DFT results

Within PET-OMat-S (machine-learned potential), rhombohedral Sc2ZnAl3 (#166) (+0.75% biaxial strain in the (0001) plane) is found to have a strain energy per atom of 1.135 meV/atom and an avg. in-plane stress (+ = tension) of 1.349 GPa.
Within MACE-MPA-0 (machine-learned potential), Sr2ZrSnO6 (C2/m) (remark: without LO-TO splitting) is found to have a maximum zone-center phonon frequency (no LO-TO splitting) of 716 cm-1.
orthorhombic N2O (dinitrogen monoxide) (#62) was studied in LDA (remark: without LO-TO splitting), where its maximum zone-center phonon frequency (no LO-TO splitting) equals 2294 cm-1.
Ba2CaO3 (Immm) was studied in LDA, where its calculated band-gap energy equals 1.80 eV.
Within WC, Al5Sb2As3 (Cm) (remark: doubtful) is found to have a harmonic mean of the directional hole effective masses of 0.216 mₑ.
orthorhombic SrLaAgSSe2 (#63) was studied in vdW-DF-C09, where its electron band mass equals 0.77 mₑ.
Within r2SCAN, hexagonal CoCrN2 (#186) is found to have a mass per unit volume of 6.875 g/cm³, a mean NN distance of 1.884 Å, a lattice parameter a of 2.672 Å, a unit-cell parameter c of 10.86 Å and an average of the 6 shortest interatomic distances from the Cr site of 1.954 Å.
trigonal Bi4Sb2S3 (#164) was studied in HSE06+D3(BJ), where its calculated minimum direct band gap equals 0.987 eV.